Simulation summary

compound; space group; system; functional; remark; result
Sb4Te5S; Cm; (010) surface; r2SCAN+rVV10; -; E_surf 0.49 J m⁻²
Cd31NiSe32; P-1; -; DFT (r2SCAN); -; "D_calc 6.88 g/cm3; formation energy ΔEcp relative to the most competing phases 109 meV per atom; cohesive energy of the solid 2.50 eV/atom; total density of states (TDOS) at EF 0.00 per eV per atom"
Ca2NiTeO6; P21/c; -; r2SCAN+U; -; "ΔG_OH* 1.18 eV; overpotential for water oxidation to O₂ 0.93 V; reaction Gibbs energy ΔG of the OH-to-O step 2.16 eV; absolute deviation of the OH* → O* reaction free energy from 1.6 eV 0.56 eV"
GaGeSb; P-3m1; -; r2SCAN+rVV10; -; "D_calc 5.49 g/cm3; formation energy ΔEcp relative to the most competing phases 83 meV per atom; cohesive energy of the solid 3.35 eV/atom; total density of states (TDOS) at EF 0.05 per eV per atom"
PdGa7Al8Sb16; P1; -; DFT (PBEsol); -; calculated energy gap 0.00 eV
CoPd2Te2; Ibam; -; r2SCAN+rVV10; -; bulk modulus 118 GPa
LiMg2GaS4; I-42m; -; G0W0 from r2SCAN; -; calculated G₀W₀ gap 5.29 eV
Hf2Ti3Ga4; P21/c; (120) surface; DFT (r2SCAN); -; E_surf 2.09 J m⁻²
Ta4Cu3; P6/mmm; -; DFT (r2SCAN); -; "modulus of elasticity in shear 95 GPa; E 246 GPa"
TaW8; I4/mmm; -; r2SCAN+rVV10; -; "D_calc 19.05 g/cm3; formation energy ΔEcp relative to the most competing phases 0 meV per atom; cohesive energy of the solid 8.44 eV/atom; total density of states (TDOS) at EF 0.35 per eV per atom"
Sn2AsTe4; C2/m; -; r2SCAN+rVV10; -; E_f -0.10 eV/atom
Ba8Pt8Te8SeO47; P1; -; r2SCANh; -; E_f -1.52 eV/atom
Sr-åkermanite (Sr2MgSi2O7); -; (001) surface; band alignment in G0W0 (on r2SCAN's bands); -; "G₀W₀ ionization energy (IE) of the lowest-energy facet 5.41 eV; one-shot GW electron affinity at the most stable facet -2.38 eV"
Na2Zn2S3; C2/c; (100) surface; r2SCAN+rVV10; -; E_surf 0.50 J m⁻²
Ca2RhZn6; R-3m; (01-12) surface; DFT (r2SCAN); -; work function Φ 3.22 eV
CaLa31; Pm-3m; -; DFT (r2SCAN); -; "maximum local magnetic moment 0.57 Bohr magnetons; μ0M 0.00 T; absolute value of the spin polarization at EF 0.00 %; E(lowest non-FM order) − E(FM) -74 meV per magnetic atom"
half-Heusler MgCuSb; F-43m; (331) surface; r2SCAN+rVV10; -; E_surf 1.10 J m⁻²
zincospiroffite (Zn2Te3O8); -; (201) surface; DFT (r2SCAN); -; E_surf 0.40 J m⁻²
La28Pd11Ga; Cm; -; DFT (r2SCAN); the magnetic order is undecided; "maximum local magnetic moment 0.16 Bohr magnetons; μ0M 0.00 T; absolute value of the spin polarization at EF 1 %"
Pt3Cd; Pm-3m; (221) surface; DFT (r2SCAN); -; work function Φ 4.86 eV
Mg2Ir5GeB2; P4/mbm; -; r2SCAN, from the Fermi surface; -; ⟨ħω_p⟩ 3.84 eV
Mo2O4(PO4); P212121; double counting: following, kelvin: 600; r2SCAN+DMFT at 600 K; -; magnetic-ion share of the DMFT DOS at the gap edge where that share is smaller (0 if gapless or if a wide band sets the gap) 0.00 %
Sc2In3; P4/m; -; DFT (r2SCAN); -; E_f -0.48 eV/atom
BaCu2GeS4; P3121; (10-14) surface; DFT (r2SCAN); -; CH4 adsorption energy ΔE_ads in the molecular state from r2SCAN -0.20 eV
Pd2B; Pnnm; dilute Co solute; DFT (r2SCAN); -; "E_sol(Co_Pd) 0.65 eV; heat of solution of cobalt on the palladium sublattice at the solubility limit 1.04 eV; volume change per Co atom substituting for Pd -4.2 Å³; Eb(Co_Pd–vacancy) -0.04 eV"
Y2PdAl; P4/mmm; (102) surface; RPBE; -; Ead of O using RPBE -2.65 eV
cubic Sc2O3; -; Sc-site Nb; the study of a defect in HSE06 (with r2SCAN's lattice and size correction); -; "depth of the defect donor level from the conduction band edge (HSE06 hybrid functional) 1.42 eV; HSE06 defect acceptor level above the VBM 4.93 eV; deepest defect energy level above the VBM or below the CBM, whichever is closer (DFT-HSE06) 2.38 eV"
Mg2TeSe; R3m; Ar interstitial; r2SCAN+rVV10; -; "binding energy Eb of one inserted Ar atom -1.87 eV; relaxation volume of one Ar interstitial 24.1 Å³; change in total magnetic moment of the cell on adding one Ar atom 0.00 Bohr magnetons"
ThFeAl4; Cmcm; -; DFT (r2SCAN); -; "D_calc 5.99 g/cm3; formation energy ΔEcp relative to the most competing phases 74 meV per atom; cohesive energy of the solid 4.48 eV/atom; total density of states (TDOS) at EF 0.49 per eV per atom"
Sr3Hf2O7; Ccce; -; r2SCAN+rVV10; -; net spin moment 0.00 μ_B/atom
epsilon-Cu3Sn; Pmmn; Cu interstitial; DFT (r2SCAN); -; "binding energy Eb of one inserted Cu atom -1.82 eV; relaxation volume of one Cu interstitial 23.0 Å³; change in total magnetic moment of the cell on adding one Cu atom 0.00 Bohr magnetons"
BiSiSe3; P-31m; -; HSE06+D3; -; "calculated smallest direct gap 1.16 eV; calculated fundamental gap including spin–orbit effects 0.48 eV; D_calc 6.11 g/cm3; formation energy ΔEcp relative to the most competing phases -18 meV per atom"